Simulation summary

According to PET-OMAD-S (machine-learned potential), BeZnSTe (R3m, no. 160) (uniaxial strain ε = +1.6% along [0001]) has an E_strained − E_unstrained of 1.916 meV per atom and a σ_uniaxial (tensile > 0) of 1.828 GPa.
At the PET-MAD-S 1.6 (machine-learned potential) level, Sc₂Ge (P4/nmm, no. 129) shows a bulk modulus of 74 GPa.
According to DFT-PBEsol, CuTaO₃ (R3̄c, no. 167) (remark: without LO-TO splitting) has a highest Γ-point phonon frequency of 827 1/cm.
According to PET-OMAD-S (machine-learned potential), Ti2Rh (I4/mmm) has an elastic stiffness constant C44 of 90.10 GPa, a Poisson's ratio (Hill) of 0.302, a longitudinal acoustic velocity (polycrystalline average) of 5.815 km/s, a polycrystalline transverse sound velocity of 3.096 km/s and a Debye temperature (elastic) of 419.2 K. Measurements on Ti2Rh (phase not stated) find a Debye temperature of 478 K (calorimetric).
At the DFT-PBEsol level, GeTe2 (Fdd2) shows a cell volume per atom of 35.2 Å³/atom.
At the DFT-r2SCAN level, Ba₂NaO₃ (Immm, no. 71) shows a DOS near EF (about ±0.2 eV) of 1.595 states/eV per atom.
According to DFT-HSE06, Pb6CdTe7 (I4/mmm) has a lowest optical phonon frequency at Γ (imaginary shown as negative) of -54.84 1/cm.
According to DFT-PBEsol, Ca₂WSeO₈ (I4̄, no. 82) has a bulk modulus of 86 GPa.